Calculated properties

Gd5Ni2Sb (1 0 5) surface in #140
functional: r2SCAN+rVV10
surface energy per unit area: 1.14 J m⁻²

PbBi2Se4 in #166, start: HSE06
functional: G0W0@HSE06 with spin-orbit coupling
G₀W₀ margin of the topological class: 0.07 eV
E_inv (G0W0, negative for inverted bands): 0.07 eV

MgZn2 in I41/amd
functional: r2SCAN
E_form: -0.03 eV atom⁻¹
experimental value: MgZn2 (MgZn2 type (C14), P63/mmc): formation enthalpy = -32.7 kJ/mol (298 K)

YNiAl4 in #63
functional: r2SCAN
D_calc: 4.15 g/cc
energy above the lowest-energy combination of other phases: -3 meV/atom
atomisation energy per atom: 4.44 eV atom⁻¹
DOS at EF: 0.32 per eV per atom

D03 Fe3Ga in Fm-3m, (110) surface
functional: r2SCAN
surface energy per unit area: 1.87 J m⁻²

SrLaTa2O3N3 (10-14) surface in #155
functional: r2SCAN
surface energy per unit area: 1.49 J m⁻²

CaY in R-3m
functional: optB86b-vdW
atomic volume: 35.1 Å³ per atom

MnBO3 in C2/c
functional: r2SCAN
modulus of rigidity: 80 GPa
modulus of elasticity in tension: 206 GPa

alpha-Bi2O2(SeO3)
functional: Boltzmann equation in r2SCAN+rVV10
average relative linewidth ⟨Γ/ω⟩ at 300 K from the r2SCAN phonon Boltzmann equation: 12.19 %

LaCo5Ge3 in #63
functional: r2SCAN, from the optical spectrum
plasma frequency of the conduction electrons: 1.50 eV

YPb3 in #221
functional: r2SCAN+rVV10
E_form: -0.38 eV atom⁻¹
experimental value: formation enthalpy = -112.1 kJ/mol (direct isoperibol calorimetry)

Rb2Mn3O4 in #72
functional: r2SCAN
maximum local magnetic moment: 3.81 μ_B
magnetization: 0.00 T
energetic preference for ferromagnetism over the lowest-lying alternative ordering: -272 meV per magnetic atom